Computed values

compound & space group & functional & result \\
\hline
tetragonal AgNa$_3$Cl$_4$ & I4/mmm & r²SCAN & electron effective mass m* 0.43 mₑ \\
CdZn4Te4Se & Imm2 & r2SCAN+rVV10 & average volume per atom 28.1 Å^3/atom \\
rhombohedral CdRa$_2$B$_6$O$_{12}$ & R$\bar{3}$ & r²SCAN & principal EFG component V$_{zz}$ at the Ra site 22.0 ×10²¹ V/m²; radium electric field gradient (EFG) asymmetry parameter 0.00; principal EFG component V$_{zz}$ at the Cd site -4.12 ×10²¹ V/m²; cadmium electric field gradient (EFG) asymmetry parameter 0.00; principal EFG component V$_{zz}$ at the B site 2.56 ×10²¹ V/m²; boron electric field gradient (EFG) asymmetry parameter 0.65 \\
triclinic Tc$_2$NiCsO$_8$ & P$\bar{1}$ & r2SCAN+U & unsigned quadrupole coupling constant (QCC) of Ni 8.10 MHz; Ni NQR frequency ν$_{NQR}$ (highest line) 4.17 MHz; principal EFG component V$_{zz}$ at the Tc site 7.06 ×10²¹ V/m²; technetium electric field gradient (EFG) asymmetry parameter 0.60; unsigned quadrupole coupling constant (QCC) of Tc 22.0 MHz; Tc NQR frequency ν$_{NQR}$ (highest line) 3.56 MHz \\
InSnSb & Cm & r2SCAN+rVV10 & spectral extent of optical hyperbolicity 0.00 eV; mean imaginary dielectric constant ε₂ due to interband transitions at wavelengths of 800 to 2500 nm 71 \\
monoclinic Al$_3$GaAu$_6$ & P2$_1$/m & r²SCAN & average volume per atom 17.4 Å^3/atom \\
monoclinic CuZrY & C2/m & r²SCAN & interband ε$_2$ at 3 eV 10; interband ε$_2$ at 5 eV 6.2 \\
RbK3Cu2As2 & Pm & r2SCAN+rVV10 shifted to the HSE06 gap & n$_∞$ 2.47; ion-clamped dielectric constant 6.09; refractive index at 589 nm 2.94; long-wavelength birefringence 0.375; birefringence at 589 nm 0.776; E$_{onset}$ (direct absorption, α = 1/μm) 2.20 eV \\